With r²SCAN, we obtain for ScFe6P4 in P-6m2 an enthalpy of formation of -0.5 eV atom⁻¹.

With r²SCAN, we obtain for Cu10Zn2Sb4S13 in I-42m an enthalpy of formation of -0.4 eV atom⁻¹.

Calculations on Mg2Cu6As5 in I4/mmm with r²SCAN yield an enthalpy of formation of -0.1 eV atom⁻¹.

With r2SCAN+rVV10, we obtain for Li(NH₃)Cl in Cmc2₁ an enthalpy of formation of -1.0 eV atom⁻¹. In experiments on Li(NH3)Cl (phase not stated), the formation enthalpy is -121.1 kcal/mol (single crystal).

With r²SCAN, we obtain for Sc₈ZnC₄ in C2/m an enthalpy of formation of -0.5 eV atom⁻¹.

With r²SCAN, we obtain for CuGe₃Se₄ in Pmn2₁ an enthalpy of formation of -0.1 eV atom⁻¹. As measured, CuGe3Se4 (phase not stated) has a formation enthalpy of -246 kJ/mol (298 K, EMF).

Calculations on RbMgVCl₆ in C2 with r2SCAN+U+rVV10 yield an enthalpy of formation of -1.9 eV atom⁻¹.

Calculations on Cs₂SbF₈ in C2/m with r²SCAN yield an enthalpy of formation of -2.6 eV atom⁻¹.

Calculations on KLi₂AsBr₆ in R3̄ with r2SCAN+rVV10 yield an enthalpy of formation of -1.3 eV atom⁻¹.

With r²SCAN, we obtain for Sr₄HgSn₂ in R3̄m an enthalpy of formation of -0.7 eV atom⁻¹.

With r²SCAN, we obtain for Sc₈CTe₃S₃ in R3̄m an enthalpy of formation of -1.5 eV atom⁻¹.

With r2SCAN+U+rVV10, we obtain for K3MnIn3Br8 in R-3m an enthalpy of formation of -1.3 eV atom⁻¹.

With r2SCAN+rVV10, we obtain for K2LiCuCl6 in P21/c an enthalpy of formation of -1.6 eV atom⁻¹.

With r²SCAN, we obtain for V₆W₅Cr in Immm an enthalpy of formation of 0.0 eV atom⁻¹.

With r2SCAN+rVV10, we obtain for AlTeBr in C2/m an enthalpy of formation of -0.9 eV atom⁻¹.

With r²SCAN, we obtain for ZnTiO3 in R-3c an enthalpy of formation of -2.6 eV atom⁻¹. As measured, ZnTiO3 (R-3) has a formation enthalpy of -309.1 kcal/mol (298 K).

With r²SCAN, we obtain for Rb2NiPu3O12 in R-3m an enthalpy of formation of -2.3 eV atom⁻¹.

Calculations on La₃Al₄ in Cmcm with r²SCAN yield an enthalpy of formation of -0.4 eV atom⁻¹.

Calculations on RbCdRhCl6 in P312 with r2SCAN+rVV10 yield an enthalpy of formation of -1.4 eV atom⁻¹.

Calculations on FeSe₂O₅ in C2/c with r2SCAN+U yield an enthalpy of formation of -1.1 eV atom⁻¹.

Calculations on ZrPd₂Au in Pmmn with r²SCAN yield an enthalpy of formation of -0.7 eV atom⁻¹.

Calculations on Ce₆Mg₂₃P in Fm3̄m with r²SCAN yield an enthalpy of formation of -0.2 eV atom⁻¹.

With r²SCAN, we obtain for Ba₂Pd₄SnGe₃ in P4̄m2 an enthalpy of formation of -0.7 eV atom⁻¹.

With r²SCAN, we obtain for K3NaOs2O8 in P-3m1 an enthalpy of formation of -1.5 eV atom⁻¹.

Calculations on BaMgZn₂F₈ in P1̄ with r²SCAN yield an enthalpy of formation of -3.2 eV atom⁻¹.

With r²SCAN, we obtain for Cs₂Ba(O₂)₂ in I4̄2d an enthalpy of formation of -1.6 eV atom⁻¹.

Calculations on Ca4In3Si in Pmm2 with r²SCAN yield an enthalpy of formation of -0.5 eV atom⁻¹.

With r2SCAN+rVV10, we obtain for C₁₃H₁₅N₃O₂S in P1̄ an enthalpy of formation of -0.2 eV atom⁻¹.

Calculations on ScFe₄As₁₂ in Im3̄ with r²SCAN yield an enthalpy of formation of -0.2 eV atom⁻¹.

Calculations on La₆RhAu₂ in P2₁/c with r²SCAN yield an enthalpy of formation of -0.6 eV atom⁻¹.

With r²SCAN, we obtain for Y₅Pd₂Bi in I4/mcm an enthalpy of formation of -0.8 eV atom⁻¹.

Calculations on Ca₂Yb(BO₃)₂ in C2/m with r²SCAN yield an enthalpy of formation of -3.0 eV atom⁻¹.